Simulation summary

With hybrid DFT (HSE06), we obtain for bromine at the oxygen position in alpha-quartz SiO$_2$ [P3$_2$21] (net spin 0 μB at charge +1 and 1 μB at charge 0) (remark: one vibration describes it poorly; such barriers missed their lab check, and real ones can be far lower) a classical thermal barrier for hole capture from the 1D configuration-coordinate model, starting charge state 0 of 1.70 eV.
With DFT (r2SCAN), we obtain for an O atom (bonded to 2 In and 2 Ga; 2.96 Å from the defect) at an O vacancy holding two H (charge 0; as two H on metals; the missing O was bonded to 2 In and 1 Zn; nearest metals In at 2.0 Å, In at 2.4 Å, Zn at 3.2 Å, Ga at 3.3 Å and Ga at 3.6 Å) in amorphous InGaZnO$_4$ (remark: not checked against measurements; a learned potential made the glass; with the core hole its sign may differ) a ΔE$_B$(O 1s, initial state) with respect to the pristine-film O average of 0.79 eV and a ΔE$_B$(O 1s, initial state) with respect to the same site in the defect-free cell of 0.19 eV.
Calculations on the elementary step *CH$_3$C(O)$_2$CHC(CH$_3$)O → *acac + *O over Ru(0001) (acac: acetylacetonate) with harmonic transition-state theory on rev-vdW-DF2 (remark: this method missed its lab check on barriers) yield a base-10 logarithm of the forward reaction rate constant in s⁻¹ at 200 °C of 11.5, a base-10 logarithm of the forward reaction rate constant in s⁻¹ at 300 °C of 11.9, a base-10 logarithm of the forward reaction rate constant in s⁻¹ at 400 °C of 12.2 and a log10 k$_b$ (s⁻¹ per site, unit coverages) at 300 °C of 1.4.
With r2SCAN ΔSCF, we obtain for a vacancy on the oxygen sublattice paired with tin at the hafnium position in monoclinic HfO$_2$ (charge 0, on the O site with 3 Hf at 2.04 to 2.14 Å, atom: Hf with 6 O at 2.02 to 2.16 Å, 2.2 Å from the defect) (remark: such values missed their lab check, which had only other elements; the frozen core may make Hf's shifts 10 to 20% too large) a ΔBE(Hf 4f) vs. defect-free bulk of 0.21 eV, a Hf 4f initial-state CLS vs. defect-free bulk of 0.36 eV and a final-state contribution to the Hf 4f core-level shift relative to the perfect crystal of -0.15 eV.